Simulation summary

The reaction O-H* + Ru(chd)(CO)3 → O-Ru(CO)3(chd·H)* (Ru(chd)(CO)3 = tricarbonyl(1,3-cyclohexadiene)ruthenium) at a full inhibitor layer of trimethoxy(propyl)silane (bound by Si(nPr)(OMe)3 + H* → SiC5H13O2* + CH4O; 2.8 per nm²), less one molecule per cell, on amorphous SiO₂ with 4.1 OH per 100 Å² of surface (1.45 nm² supercell, gas pressure 10 Pa) was studied in transition-state theory on optB88-vdW//r²SCAN+rVV10 (remark: not checked against measurements; one patch of a glass that a learned potential made; the product can fall back, so it assumes a further step that takes 1 s; the slab has a lower form; with estimated vibrations), where its log10 of the net turnover frequency in s⁻¹ at 150 °C, neglecting competing reactions equals -20.5, its log10 of the net turnover frequency in s⁻¹ at 250 °C, neglecting competing reactions equals -19.5 and its log10 of the net turnover frequency in s⁻¹ at 350 °C, neglecting competing reactions equals -18.9.